First-principles data

## SrAuGa<sub>2</sub>Si (strontium gold gallium silicide) [I4mm, No. 107]
PBE results
formation energy: -0.50 eV/atom

## RhIrB2 [P-6m2]
r2SCAN results
formation energy: -0.25 eV/atom

## Sc<sub>2</sub>ZrNi<sub>4</sub>Si<sub>4</sub> (scandium zirconium nickel silicide) [Immm, No. 71]
PBE results
formation energy: -0.87 eV/atom

## Sr<sub>3</sub>Si<sub>2</sub>O<sub>7</sub> [I4/mmm, No. 139]
r2SCAN results
formation energy: -3.04 eV/atom

## LaIrGe (lanthanum iridium germanide) [Pnma, No. 62], no spin
r2SCAN results
formation energy: -0.89 eV/atom

## BaPb<sub>2</sub>I<sub>3</sub>Cl<sub>3</sub> [P-6, No. 174]
HSE06+D3 results
formation energy: -1.50 eV/atom

## Mg<sub>2</sub>TeS [Cmmm, No. 65]
PBE results
formation energy: -1.11 eV/atom

## CuMgVO<sub>4</sub> (copper magnesium vanadium oxide) [Cmcm, No. 63]
r2SCAN results
formation energy: -2.28 eV/atom

## Zr<sub>4</sub>HgF<sub>2</sub> (zirconium mercury fluoride) [P-3m1, No. 164]
r2SCAN results
formation energy: -1.46 eV/atom

## Y<sub>4</sub>N<sub>2</sub>S<sub>3</sub> [C2/m, No. 12]
PBE results
formation energy: -1.97 eV/atom

## GaOCl [Pmmn, No. 59]
r2SCAN+rVV10 results
formation energy: -1.80 eV/atom

## Cs<sub>2</sub>Hf<sub>5</sub>O<sub>11</sub> (cesium hafnium oxide) [C2/m, No. 12]
r2SCANh results
formation energy: -3.37 eV/atom

## OsHg [P4/mmm], no spin
r2SCAN results
formation energy: 1.23 eV/atom

## Ca<sub>4</sub>Be<sub>5</sub>B<sub>2</sub>N<sub>8</sub> [Cmm2, No. 35], no spin
PBE results
formation energy: -1.06 eV/atom

## SrMoSiO5 [C2/c]
r2SCAN+U results
formation energy: -2.87 eV/atom

## NaMnF<sub>3</sub> (sodium manganese fluoride) [R3m, No. 160]
r2SCAN+U results
formation energy: -2.88 eV/atom

## TlSc<sub>2</sub>F<sub>7</sub> (thallium scandium fluoride) [C2/m, No. 12]
r2SCAN+rVV10 results
formation energy: -3.80 eV/atom

## Lu<sub>2</sub>BeTiO<sub>6</sub> (lutetium beryllium titanium oxide) [Pc, No. 7]
r2SCANh results
formation energy: -3.44 eV/atom

## Lu2Cd3S6 [C2/m]
r2SCAN+rVV10 results
formation energy: -1.44 eV/atom

## KLaSiS<sub>4</sub> [P2<sub>1</sub>/m, No. 11]
PBE results
formation energy: -1.49 eV/atom

## Ni-Zn compound Ni<sub>3</sub>Zn [I4/mmm, No. 139]
r2SCAN results
formation energy: -0.11 eV/atom

## Zr<sub>4</sub>AlAs (zirconium aluminum arsenide) [I422, No. 97]
r2SCAN results
formation energy: -0.76 eV/atom

## LiSr6Lu17O32 [Pm]
HSE06 results
formation energy: -3.41 eV/atom

## TlLuO<sub>2</sub> (thallium lutetium oxide) [P6<sub>3</sub>/mmc, No. 194]
PBE results
formation energy: -2.32 eV/atom

## LuBi<sub>2</sub>O<sub>4</sub>Br [P4/mmm, No. 123]
PBE results
formation energy: -1.94 eV/atom

## TiTe<sub>2</sub>O<sub>6</sub> [P2<sub>1</sub>/c, No. 14]
r2SCAN results
formation energy: -1.72 eV/atom

## LiCaMnH<sub>8</sub> (lithium calcium manganese hydride) [I-4, No. 82]
r2SCAN results
formation energy: -0.29 eV/atom

## Ti<sub>5</sub>Nb<sub>4</sub>P (titanium niobium phosphide) [Cmcm, No. 63]
r2SCAN results
formation energy: -0.32 eV/atom

## Al(OH)F<sub>2</sub> [P1, No. 1]
r2SCAN results
formation energy: -2.93 eV/atom

## RbNiWCl<sub>6</sub> (rubidium nickel tungsten chloride) [Pmma, No. 51]
r2SCAN+U+rVV10 results
formation energy: -1.28 eV/atom

## La-Zr-Zn compound LaZrZn<sub>7</sub> [R-3m, No. 166]
r2SCAN results
formation energy: -0.35 eV/atom

## AgUCl<sub>4</sub> (silver uranium chloride) [P3, No. 143]
r2SCAN+rVV10 results
formation energy: -1.78 eV/atom